Q: What does r2SCAN give for the (210) surface of NbIrSi (Pnma)?
A: The surface energy is 2.45 J/m2.

Q: What does RPBE give for the (110) surface of NiRh2S4 (Fd-3m) (slab: large)?
A: The adsorption energy of S by RPBE is 0.03 eV.

Q: What does r2SCAN give for Ti36In18N17Se (P-3m1) (no spin)?
A: The density is 6.49 g/cm³, the cohesive energy is 5.26 eV/atom and the states at Fermi level is 0.477 per eV per atom.

Task: estimate the DD-RSH-CAM with spin-orbit coupling result for KAsSe2 (Cc).
Answer: computed excess of the least direct gap over the band gap by DD-RSH-CAM 0.12 eV

Q: What does r2SCAN+rVV10 give for AgHg2AlTe4 (I-42m)?
A: The computed band gap is 0.54 eV.

Task: estimate the the study of a defect (r2SCAN, against HSE06's band edges, with one trapped carrier's self-interaction removed) result for an interstitial H atom (H(i)) in ordered Ge0.75Si0.25O2 (P3_221).
Answer: defect's formation energy in mid-gap, under the growth that favours it 0.46 eV

Q: What does r2SCAN+rVV10 give for SnZnCu2Te3Se (Cm)?
A: The density is 5.99 g/cm³, the energy above competing phases is 42 meV/atom and the cohesive energy is 3.24 eV/atom.

Q: What does r2SCAN give for the W8Nb(5-1-43) surface (R-3)?
A: The surface energy is 3.63 J/m2.